{"formula": "hydroxylated α-Al₂O₃(0001) with 15.3 × 10¹⁴ bridging OH cm⁻² and 0.7 × 10¹⁴ adsorbed HF cm⁻²", "case": "1.37 nm² cell", "xc": "HSE06//r2SCAN+rVV10", "remark": "a rebuilt layer, which a real surface needn't reach", "highest occupied level of the slab (relative to vacuum) [eV]": -6.41, "lowest unoccupied level of the slab (relative to vacuum) [eV]": -0.68}
{"formula": "shorted capacitor of wurtzite Al0.67Sc0.33N (0001) on Pt(111) and under Al(111)", "case": "8 cation planes thick, ordered alloy with zigzag chains of the rarer cation, fcc Pt and fcc Al strained to fit the film, abrupt single-domain model, polarized away from the top interface", "xc": "r2SCAN+rVV10", "remark": "not checked against measurements; an electrode reconstructed", "out-of-plane zero-field polarization of the structure in the film's middle (counted from the layered hexagonal structure) [μC/cm²]": 113.0, "electric displacement field in the film's middle [μC/cm²]": 116.4, "out-of-plane strain in the film's middle (relative to the bulk at the same in-plane lattice) [%]": 0.7}
{"formula": "CH₃CH₂C adsorbed on Ru/Si-terminated CsCl-type RuSi(110)", "xc": "RPBE//rev-vdW-DF2", "remark": "the same calculation in rev-vdW-DF2 missed its lab check", "formation energy (against CH4(g) and H2(g)) [eV]": 3.52}
{"formula": "AuAl", "sg": "P21/m", "case": "Al vacancy, cell with β = 92°", "xc": "r2SCAN + transition-state theory with r2SCAN vibrations", "remark": "this method missed its lab check on diffusion in compounds", "log10 of the defect's own diffusion coefficient in cm²/s at 300 °C (along b)": -7.9}
{"formula": "m-ZrO₂(1̄11) hydroxylated with 4.5 bridging OH nm⁻²", "case": "tricarbonyl(trimethylenemethane)ruthenium adsorbed on a full inhibitor layer of acetic acid (bound by AcOH + OH* → C2H3O2* + H2O; 4.5 per nm²), 1.33 nm² cell", "xc": "transition-state theory on HSE06-D3(BJ)//r2SCAN+rVV10", "remark": "not checked against measurements; with estimated vibrations", "Arrhenius activation energy of molecular desorption (250 °C) [eV]": 0.72, "log10 of the rate constant of molecular desorption in s⁻¹ (150 °C)": 9.2, "log10 of the rate constant of molecular desorption in s⁻¹ (250 °C)": 10.9, "log10 of the rate constant of molecular desorption in s⁻¹ (350 °C)": 12.0}
{"formula": "gaseous TaMe3", "case": "name: trimethyltantalum", "xc": "ωB97M-V//ωB97X-D3(BJ)", "remark": "not checked against measurements; a ground state's spin is unsure; spin-contaminated", "vertical ionization energy [eV]": 6.45, "adiabatic ionization energy [eV]": 6.21, "vertical electron affinity [eV]": 0.00, "adiabatic electron affinity [eV]": 0.22}
{"formula": "isolated neutral Fe–As diatomic system", "case": "lowest electronic state found, the interaction energy over the bare nuclei's repulsion", "xc": "scalar-relativistic r2SCAN", "remark": "not checked against measurements", "screening function (1.2 Å apart)": 0.00366, "screening function (1.3 Å apart)": 0.00241, "screening function (1.4 Å apart)": 0.00150, "screening function (1.5 Å apart)": 0.000874, "screening function (1.6 Å apart)": 0.000439, "screening function (1.8 Å apart)": -8.27e-05}
{"formula": "solid Sn(hmds)(C7H11N2) (C7H11N2 has SMILES CN(C)Cc1ccc[n-]1)", "case": "molecular crystal, space group P21/c, 4 formula units per primitive cell", "xc": "r2SCAN+rVV10//rev-vdW-DF2", "remark": "the same calculation in rev-vdW-DF2 missed its lab check on differences between like compounds", "static sublimation energy (no vibrations) [kJ/mol]": 126.8, "sublimation enthalpy at 298 K (estimated as the static energy minus 2RT) [kJ/mol]": 121.9}
{"formula": "single Ti atom on free-standing monolayer 1H-WSe₂ with a V_WSe6 vacancy complex (one W and its six Se neighbours missing)", "xc": "HSE06+rVV10 on r2SCAN+rVV10 geometries", "remark": "the same calculation in r2SCAN+rVV10 missed its lab check; may not be converged; includes a lasting relaxation of the sheet; the empty opening is metastable", "energy relative to the free atom (at the transition state for passing through) [eV]": -6.33, "energy relative to an adatom on the pristine sheet (at the transition state for passing through) [eV]": -4.97}
{"formula": "Si(110) terminated by one H atom per outermost Si atom", "case": "reaction Si-H* + SiMe3(NMe2) → Si-SiMe3* + HNMe2 (ligand exchange on a hydrogen-ended surface), 1.25 nm² cell", "xc": "RPBE//r2SCAN+rVV10", "remark": "not checked against measurements", "adsorption energy before reaction (negative if bound) [eV]": 0.24, "reaction energy (from the separated reactants to the separated products) [eV]": 0.64, "reaction energy (from the separated reactants to the adsorbed products, before desorption) [eV]": 0.89, "desorption energy of the gaseous product [eV]": -0.24}
{"formula": "abstraction reaction NbF₅ + H → NbF₄ + HF in the gas phase", "xc": "PW6B95-D3(BJ)//ωB97X-D3(BJ)", "remark": "the same calculation in ωB97M-V missed its lab check on transition metals' reaction enthalpies", "reaction enthalpy at 298 K [kJ/mol]": -52.2}
{"formula": "(Ga, W) co-doped rutile TiO₂ with 2 Ga and 1 W on Ti sites in 8 formula units", "case": "lowest arrangement found, stress-free, space group C2/m, the ideal rutile cell's axes a ≤ b", "xc": "DFT (LDA)", "remark": "not checked against measurements; its symmetry isn't settled", "lattice constant a [Å]": 4.561, "lattice constant b [Å]": 4.561, "lattice constant c [Å]": 2.931, "volume per formula unit [Å³]": 30.49, "largest deviation of a cell angle from 90° [degrees]": 0.9}
{"formula": "amorphous phase of In-Ga-Zn-O with 4:1:1 cation stoichiometry", "case": "O atom (bonded to 2 In and 1 Ga; 2.88 Å from the defect) at an O vacancy holding one H (charge +1; as H on metal; the missing O was bonded to 2 In and 2 Ga; nearest metals Ga at 1.8 Å, Ga at 2.0 Å, In at 2.3 Å, In at 2.4 Å and Ga at 3.4 Å)", "xc": "HSE06 on r2SCAN geometries", "remark": "such values missed their lab check; a learned potential made the glass", "quadrupole coupling C_Q of ¹⁷O [MHz]": 3.97}
{"formula": "reaction [Co(H₂O)₆]²⁺ + CH₃S⁻ ⇌ [Co(CH₃S)(H₂O)₅]⁺ + H₂O in aqueous solution", "case": "ligand, in any protonation state: methanethiolate", "xc": "r2SCAN-D4/SMD//B3LYP-D4 with no outer waters", "remark": "the same calculation in ωB97M-V/SMD missed its lab check; the method's mean absolute error on like measurements is 8.8 log units", "log10 of the binding constant at 25 °C": 16.7}
{"formula": "gaseous GeHI2⁺", "case": "singlet, cation of: diiodogermyl radical", "xc": "ωB97X-D3(BJ)", "Ge-H distance [Å]": 1.522, "Ge-I distance (center to ligand) [Å]": 2.376, "smallest H-Ge-I angle [degrees]": 119, "largest H-Ge-I angle [degrees]": 120, "I-Ge-I angle [degrees]": 121}
{"formula": "amorphous In-Ga-Zn oxide (In:Ga:Zn = 1:1:2)", "case": "Zn atom (bonded to 4 O and 1 H; to 4 O without the defect; 1.93 Å from the defect) at interstitial H (charge -1; as H on metal; nearest metals Ga at 1.6 Å, Zn at 1.9 Å, Zn at 2.3 Å, In at 3.0 Å and Zn at 3.2 Å)", "xc": "LAK on r2SCAN geometries", "remark": "such values missed their lab check; a learned potential made the glass; usually not the lowest form at this charge; includes a lasting rearrangement of the glass", "quadrupole coupling C_Q of ⁶⁷Zn [MHz]": -7.5}
{"formula": "stepped (0001̄) surface of 4H-SiC (bilayer step height), all other surface sites capped by H", "case": "reaction Br* + H* → HBr(g) (recombinative desorption) at an atom of a step's edge and the lower terrace's nearest (Si-Br and C-H), 2.62 nm² cell", "xc": "rev-vdW-DF2//r2SCAN+rVV10", "remark": "r2SCAN+rVV10 missed its lab check on barriers; a spin crossing wasn't calculated", "activation barrier [eV]": 3.94}
{"formula": "gaseous TiCp2⁺", "case": "doublet, cation of: bis(cyclopentadienyl)titanium", "xc": "ωB97X-D3(BJ)", "zero-point energy [eV]": 4.654}
{"formula": "WF₃ adsorbate on W(110)", "xc": "rev-vdW-DF2", "shortest bond from adsorbate W to surface W [Å]": 2.59, "shortest bond from adsorbate F to surface W [Å]": 2.15, "longest W-F bond length within the adsorbate [Å]": 2.02}
{"formula": "second activated complex formed as H₃PO₄ acts with H₃O⁺ to break the Si–O bond of Si(OH)₃-OSi(OH)₃ (a cluster mimicking SiO₂) in aqueous solution", "case": "3 further explicit waters, etchant at 1 mol/L, its parts already together, associative path; at this point: Si-O breaks and 2 H transfers", "xc": "ωB97M-V/SMD//B3LYP-D4", "Si-O Wiberg bond order (bond to the leaving group)": 0.41, "intrinsic atomic orbital charge on the central Si [e]": 1.89, "intrinsic atomic orbital charge on the leaving O [e]": -0.92}
{"formula": "amorphous In-Ga-Zn oxide (In:Ga:Zn = 3:1:1)", "case": "O atom (bonded to 2 In, 1 Ga and 1 Zn; 3.78 Å from the defect) at interstitial H (charge +1; as a hydroxyl; nearest metals Zn at 2.4 Å, In at 2.6 Å, Ga at 2.7 Å, In at 3.1 Å and In at 3.1 Å)", "xc": "HSE06 on r2SCAN geometries", "remark": "such values missed their lab check; a learned potential made the glass; the sign means little, as η is near 1", "quadrupole coupling C_Q of ¹⁷O [MHz]": 2.39}
{"formula": "an SnS-type monolayer of GeS", "case": "at +2% biaxial strain, uniform polarization reversal at fixed lattice", "xc": "HSE06 on r2SCAN+rVV10 geometries", "remark": "not checked against measurements; not at this method's own saddle", "switching barrier [meV per 4-atom cell]": 615.60}
{"formula": "polar orthorhombic (Pca21) Hf0.5Zr0.5O2 with Sc on 12.5% of the cation sites and compensating vacancies on 3.12% of the O sites", "case": "(001) film at -2% biaxial strain, one quasi-random Hf14Zr14Sc4O62 cell", "xc": "r2SCAN+rVV10", "remark": "not checked against measurements; the polar phase is strongly distorted", "mean static permittivity (at fixed strain)": 27.3, "static permittivity normal to the film (at fixed strain)": 37.7, "mean optical permittivity": 4.83, "static permittivity along the long axis a (at fixed strain)": 20.3, "static permittivity along b (at fixed strain)": 23.8, "static permittivity along the polar axis c (at fixed strain)": 37.7}
{"formula": "GaP", "sg": "F4̄3m, cubic", "case": "O interstitial at the P-core Lomer dislocation, Burgers vector 1/2⟨110⟩, line along ⟨110⟩, glide plane (001), core structure: 5/7 ring, one defect per 15.4 Å of line", "xc": "HSE06 on r2SCAN geometries", "remark": "the same calculation in r2SCAN missed its lab check in Si; the crystal between the cell's cores is strongly sheared", "binding energy to the dislocation (positive if they attract, Fermi level 0.37 eV above the valence band) [eV]": 1.37, "binding energy to the dislocation (positive if they attract, Fermi level 1.59 eV above the valence band) [eV]": 2.07}